Crystal	Symmetry	Case	Theory	Remark	Result
Ga27As26N	P1	N on Ga's site, site 1a at 0.26 0.52 0.93	r²SCAN with HSE06 band edges	further charges may be stable	ε(+/0) − E$_{v}$ 0.21 eV; E$_{c}$ − ε(+/0) 0.86 eV; ε(0/-) − E$_{v}$ 0.96 eV; E$_{c}$ − ε(0/-) 0.11 eV; ε(-/2-) − E$_{v}$ 0.97 eV; E$_{c}$ − ε(-/2-) 0.10 eV
delafossite CuInO2	R-3m	In vacancy	DFT-HSE06	-	ε(2-/3-) − E$_{v}$ 1.10 eV; E$_{c}$ − ε(2-/3-) 0.59 eV